* Sr3LaNb3O12 (R3): r2SCAN second-order elastic constant C15 -6.9 GPa
* Li2CoSnS4 (Pc): r2SCAN second-order elastic constant C11 79.2 GPa, second-order elastic constant C12 24.7 GPa, second-order elastic constant C13 25.4 GPa, second-order elastic constant C22 71.7 GPa, second-order elastic constant C23 33.5 GPa, second-order elastic constant C33 61.1 GPa
* YRh2Si2 (I4/mmm): r2SCAN second-order elastic constant C11 273 GPa, second-order elastic constant C12 133 GPa, second-order elastic constant C13 101 GPa, second-order elastic constant C33 272 GPa, second-order elastic constant C44 97.7 GPa, second-order elastic constant C66 134 GPa
* BaMo2O4(PO4)2 (P2_1/c): r2SCAN second-order elastic constant C46 -0.3 GPa
* Cu6WSiS8 (P6_3mc): r2SCAN second-order elastic constant C11 104 GPa, second-order elastic constant C12 50.1 GPa, second-order elastic constant C13 44.8 GPa, second-order elastic constant C33 124 GPa, second-order elastic constant C44 26.1 GPa
* TiVMo4 (C2/m): r2SCAN second-order elastic constant C11 362 GPa, second-order elastic constant C12 136 GPa, second-order elastic constant C13 156 GPa, second-order elastic constant C22 412 GPa, second-order elastic constant C23 134 GPa, second-order elastic constant C33 389 GPa
* PdCu2Au6 (C2/m): r2SCAN second-order elastic constant C44 53.5 GPa, second-order elastic constant C55 30.2 GPa, second-order elastic constant C66 34.4 GPa, second-order elastic constant C15 9.1 GPa, second-order elastic constant C25 2.4 GPa, second-order elastic constant C35 -14.7 GPa
* RbSO4F (P-1): r2SCAN second-order elastic constant C45 0.7 GPa, second-order elastic constant C46 1.3 GPa, second-order elastic constant C56 -1.1 GPa
* BaAl4O7 (Pnma): r2SCAN second-order elastic constant C11 162 GPa, second-order elastic constant C12 35.2 GPa, second-order elastic constant C13 28.1 GPa, second-order elastic constant C22 163 GPa, second-order elastic constant C23 52.5 GPa, second-order elastic constant C33 165 GPa
* CaYAgSn (F-43m): r2SCAN second-order elastic constant C11 89.4 GPa, second-order elastic constant C12 41.1 GPa, second-order elastic constant C44 36.6 GPa
* ZrAsO4 (Cm): r2SCAN second-order elastic constant C44 35.0 GPa, second-order elastic constant C55 28.9 GPa, second-order elastic constant C66 45.7 GPa, second-order elastic constant C15 -3.5 GPa, second-order elastic constant C25 -13.3 GPa, second-order elastic constant C35 -24.5 GPa
* ordered Hf0.75Zr0.25Pt (Pm): r2SCAN second-order elastic constant C11 260 GPa, second-order elastic constant C12 170 GPa, second-order elastic constant C13 148 GPa, second-order elastic constant C22 283 GPa, second-order elastic constant C23 158 GPa, second-order elastic constant C33 213 GPa
* HoPtGe (Pnma): r2SCAN second-order elastic constant C44 75.9 GPa, second-order elastic constant C55 64.3 GPa, second-order elastic constant C66 47.0 GPa
* Co3CrO8 (C2/m): r2SCAN+U+rVV10 second-order elastic constant C44 90.7 GPa, second-order elastic constant C55 41.9 GPa, second-order elastic constant C66 26.1 GPa, second-order elastic constant C15 9.1 GPa, second-order elastic constant C25 37.6 GPa, second-order elastic constant C35 80.4 GPa
* Ag2PSe5 (P1): r2SCAN+rVV10 second-order elastic constant C11 70.5 GPa, second-order elastic constant C12 29.4 GPa, second-order elastic constant C13 14.2 GPa, second-order elastic constant C22 59.1 GPa, second-order elastic constant C23 21.2 GPa, second-order elastic constant C33 36.9 GPa
* BaCoRuO6 (P312): r2SCAN+U second-order elastic constant C11 214 GPa, second-order elastic constant C12 112 GPa, second-order elastic constant C13 55.6 GPa, second-order elastic constant C33 113 GPa, second-order elastic constant C44 33.8 GPa, second-order elastic constant C15 -17.7 GPa
* CuMg14AlO16 (Pmmm): r2SCAN second-order elastic constant C11 305 GPa, second-order elastic constant C12 113 GPa, second-order elastic constant C13 100 GPa, second-order elastic constant C22 291 GPa, second-order elastic constant C23 99.5 GPa, second-order elastic constant C33 292 GPa
* Ti2CoNiPt2Zn2 (P-4m2): r2SCAN second-order elastic constant C11 297 GPa, second-order elastic constant C12 90.6 GPa, second-order elastic constant C13 175 GPa, second-order elastic constant C33 213 GPa, second-order elastic constant C44 102 GPa, second-order elastic constant C66 17.5 GPa
* MgNb2Se4 (C2/m): r2SCAN second-order elastic constant C11 124 GPa, second-order elastic constant C12 38.6 GPa, second-order elastic constant C13 40.8 GPa, second-order elastic constant C22 141 GPa, second-order elastic constant C23 49.1 GPa, second-order elastic constant C33 150 GPa
* HfPt5 (Cmmm): r2SCAN second-order elastic constant C44 92.3 GPa, second-order elastic constant C55 121 GPa, second-order elastic constant C66 115 GPa
* BaCoIrP2 (I-4m2): r2SCAN second-order elastic constant C11 210 GPa, second-order elastic constant C12 76.6 GPa, second-order elastic constant C13 58.7 GPa, second-order elastic constant C33 140 GPa, second-order elastic constant C44 47.3 GPa, second-order elastic constant C66 96.0 GPa
* Ba3Ga(BO3)3 (R-3): r2SCAN second-order elastic constant C15 11.8 GPa
* RhTi3Te6 (R-3): r2SCAN second-order elastic constant C15 4.5 GPa
* CoFeRh4S8 (F-43m): r2SCAN second-order elastic constant C11 170 GPa, second-order elastic constant C12 73.4 GPa, second-order elastic constant C44 48.1 GPa
* La6PtO12 (R-3): r2SCAN second-order elastic constant C11 193 GPa, second-order elastic constant C12 98.8 GPa, second-order elastic constant C13 85.1 GPa, second-order elastic constant C33 199 GPa, second-order elastic constant C44 51.7 GPa, second-order elastic constant C14 1.2 GPa
* Hf3Fe2Ir (P4/mmm): r2SCAN second-order elastic constant C11 272 GPa, second-order elastic constant C12 128 GPa, second-order elastic constant C13 121 GPa, second-order elastic constant C33 290 GPa, second-order elastic constant C44 71.5 GPa, second-order elastic constant C66 78.3 GPa
* Ir4Pt (I4/m): r2SCAN second-order elastic constant C11 594 GPa, second-order elastic constant C12 223 GPa, second-order elastic constant C13 248 GPa, second-order elastic constant C33 573 GPa, second-order elastic constant C44 233 GPa, second-order elastic constant C66 205 GPa
* LaGaV2O8 (P-3m1): r2SCAN second-order elastic constant C11 176 GPa, second-order elastic constant C12 102 GPa, second-order elastic constant C13 74.3 GPa, second-order elastic constant C33 175 GPa, second-order elastic constant C44 30.8 GPa, second-order elastic constant C14 14.2 GPa
* Cu3NbSe2S2 (Cmm2): r2SCAN second-order elastic constant C44 20.4 GPa, second-order elastic constant C55 20.1 GPa, second-order elastic constant C66 37.6 GPa
* Ti4NiAl11 (P4mm): r2SCAN second-order elastic constant C11 222 GPa, second-order elastic constant C12 72.9 GPa, second-order elastic constant C13 67.0 GPa, second-order elastic constant C33 213 GPa, second-order elastic constant C44 94.4 GPa, second-order elastic constant C66 114 GPa
* Hf3Ni2Si3 (Cmcm): r2SCAN second-order elastic constant C11 297 GPa, second-order elastic constant C12 150 GPa, second-order elastic constant C13 95.6 GPa, second-order elastic constant C22 266 GPa, second-order elastic constant C23 118 GPa, second-order elastic constant C33 326 GPa
* C13H10N2O4 (P-1): r2SCAN+rVV10 second-order elastic constant C45 -0.4 GPa, second-order elastic constant C46 -0.1 GPa, second-order elastic constant C56 1.5 GPa